Calculated properties

formula	case	method	remark	result
amorphous HfO2 with 6.7 OH per nm²	reaction O-[C2H6ClSi]* + HfCl4 → O-HfCl3* + [C2H6ClSi]Cl at a full inhibitor layer of dichlorodimethylsilane (bound by SiMe2Cl2 + H* → SiC2H6Cl* + HCl; 3.3 per nm²), 1.19 nm² cell	HSE06-D3(BJ)//r2SCAN+rVV10	not checked against measurements; one patch of a glass that a learned potential made	reaction energy before product desorption, relative to the separated reactants -0.20 eV; reaction energy including product desorption, relative to the separated reactants 0.46 eV
bare Cu(111)	reaction HfCp2Me2 → HfC11H13* + CH3* (HfCp2Me2 = bis(cyclopentadienyl)dimethylhafnium) at a full inhibitor layer of acetylacetone (enol) (bound by Hacac → C5H7O2* + ½ H2; 2.7 per nm²), less one molecule per cell,, 1.48 nm² cell, gas at 10 Pa	transition-state theory on optB88-vdW//r2SCAN+rVV10	not checked against measurements; a lower path may exist; from a constrained structure, not a true saddle; the inhibitors move aside, over an unknown barrier; with estimated vibrations	Arrhenius E_a of the reaction from the adsorbed state at 250 °C 1.09 eV; log10 of the forward rate constant from the adsorbed state (s⁻¹) at 250 °C 1.5; lg(k_rev/s⁻¹), T = 250 °C 7.7; log10 of forward reaction events per site per second at 250 °C, disregarding the reverse reaction -2.3